[vdW-DF2] Al5P4As [Cm]: calculated largest spacing between adjacent energy levels near the Fermi level = 1.816 eV, calculated electronic gap between occupied and empty levels = 1.816 eV
[r2SCAN-L] rhombohedral ordered Cd0.25Zn0.75Se0.5Te0.5 [R3m], neutral Te_Cd, 32-atom cell: calculated largest spacing between adjacent energy levels near the Fermi level = 0.455 eV, calculated electronic gap between occupied and empty levels = 0.455 eV
[B1WC] trigonal ordered Mg0.125Zn0.875S0.625Se0.375 [P3m1]: calculated largest spacing between adjacent energy levels near the Fermi level = 2.582 eV, calculated electronic gap between occupied and empty levels = 2.582 eV
[HSE] tetragonal Fe2CdO4 [I41/amd], neutral v_O, 28-atom cell: calculated largest spacing between adjacent energy levels near the Fermi level = 1.355 eV, calculated electronic gap between occupied and empty levels = 1.355 eV, total spin moment m_s of the cell = 0.000 Bohr magnetons, largest on-site spin moment = 4.182 Bohr magnetons; vs measured: undoped Fe2CdO4 (Fd-3m): band gap 2.3 eV
[r²SCAN] tetragonal CuCsC2 [P42/mmc], neutral v_Cu, 32-atom cell: calculated largest spacing between adjacent energy levels near the Fermi level = 1.874 eV, calculated electronic gap between occupied and empty levels = 0.000 eV
[r2SCAN+rVV10] CuAu-ordered CuInS2 [P-4m2], Re substituting for In, 1 in 8: calculated largest spacing between adjacent energy levels near the Fermi level = 0.272 eV, calculated electronic gap between occupied and empty levels = 0.063 eV; vs measured: undoped CuInS2 (phase not stated): band gap 1.45 eV (photocathode material)
[HISS+SOC] ordered ZrSe1.5Te0.5, neutral v_Zr (next to 5 Se and 1 Te) in a sheet, 24-atom cell: calculated largest spacing between adjacent energy levels near the Fermi level = 1.782 eV, calculated electronic gap between occupied and empty levels = 1.782 eV
[HSE] monoclinic PtGeS2Se [C2/m], neutral Ge_Se, 30-atom cell: calculated largest spacing between adjacent energy levels near the Fermi level = 1.694 eV, calculated electronic gap between occupied and empty levels = 1.694 eV